Sr2Pd4As3Pb in P-4m2, -0.75% biaxial strain in the (110) plane / MACE-MPA-0 (machine-learned potential) / volume: 21.5 Å³ per atom
UPdZn4 in F-43m / SevenNet-l3i5 (machine-learned potential) / elastic constant C11: 75.08 GPa / elastic constant C12: 93.59 GPa / elastic constant C44: 0.11 GPa
Mg2Ge3 in Pnnm / PET-OMAD-S (machine-learned potential) (remark: without LO-TO splitting) / top optical phonon: 262 cm⁻¹
ReAu3Cu in C2/c / r2SCAN meta-GGA / calculated band gap: 0.00 eV
RbLi2BiCl6 in R-3 / HSE06 hybrid DFT / calculated band gap: 4.80 eV
CS2 in Pa-3, at 2 GPa / HSE06+D3 / calculated smallest direct gap: 4.033 eV / enthalpy relative to the P42/mnm structure: -6.75 meV/atom
PtFe4Ni3 in C2 / r2SCAN meta-GGA / net moment: 1.78 μB per atom
SiGeS4 in I-4, -3% biaxial strain in the (100) plane / SevenNet-l3i5 (machine-learned potential) / volume: 23.3 Å³ per atom
C6Cl2N2S4 in P2_1/c / DFT-LDA / calculated band gap: 0.76 eV
NbIr in P4/mmm, -0.8% biaxial strain in the (100) plane / vdW-DF3-opt2 / density of states within about 0.2 eV of the Fermi level: 0.796 states/eV per atom / mean Fermi velocity: 6.319 10⁵ m/s / energy relative to the unstrained cell: 3.520 meV/atom / mean in-plane stress, positive in tension: -4.288 GPa
Ti4GaC2O in P-6m2 / MACE-MPA-0 (machine-learned potential) / bulk modulus: 152 GPa
Rb2MgIBr3 in Immm, at 3 GPa / GGA-PBEsol / calculated band gap: 3.63 eV
GeMg4O5 in I4/mmm, at 5 GPa / GGA-PBEsol / calculated band gap: 0.00 eV
Cr2PtB2 in Immm, on the lattice of Cr2NiB2 / r2SCAN meta-GGA / density of states within about 0.2 eV of the Fermi level: 0.576 states/eV per atom
YRh2GaPb in P4/nmm / r2SCAN meta-GGA / bulk modulus: 116 GPa
CdMnO3 in I4/mcm / GGA-PBEsol (remark: not the ground state) / net moment: 0.60 μB per atom